Calculated properties

Mo on Si's site in 4H-SiC in P63mc (4H polytype, quasi-cubic (k) Si site, charge +2) was studied in HSE (remark: from a small supercell, whose images affect the defect strongly), where its Mo–C interatomic distance (3 closest C neighbours) equals 1.94 angstrom, its radial force constant k_r between Mo and each of its 3 nearest C neighbours equals 16.6 eV/Å², its separation between molybdenum and its 4th closest neighboring carbon atom equals 1.95 angstrom and its Mo–C stretching force constant for the 4th nearest C atom equals 15.7 eV/Å².
Mo(C) in C in Fd-3m, no. 227 (-1 charge state with 1 unpaired e⁻) was studied in HSE (remark: rough, as its electronic state depends on the k-points), where its Mo–C interatomic distance (4 closest C neighbours) equals 1.84 angstrom.